We ran r2SCAN+rVV10 on the etch step (*O)3HfF + HCl(g) → (*O)2HfClF···*OH (HCl adding across the Hf-O back bond; Hf in place of the reacting Si atom) on single-silanol-terminated (101) surface of α-cristobalite SiO₂ with a hydroxyl density of 4.9 nm⁻² (A_cell = 1.63 nm²) (remark: charges from the smooth valence density) and found that its total Bader charge of the gas-derived atoms at the transition state is -0.02 e and its overall Bader (AIM) charge on the atoms of gas-phase origin with the products adsorbed on the surface is 0.01 e.
We ran r2SCAN+rVV10 on the etch step (*N)2(*NH)SiH + H2O(g) → (*N)2SiH(OH)···*NH2 (H2O adding across the Si-N back bond (to *NH)) on β-Si₃N₄(0001) slab capped with 6.0 NH₂/nm² and 6.0 NH/nm² (A_cell = 1.50 nm²) (remark: charges from the smooth valence density) and found that its total Bader charge of the gas-derived atoms at the transition state is -0.17 e and its overall Bader (AIM) charge on the atoms of gas-phase origin with the products adsorbed on the surface is -0.33 e.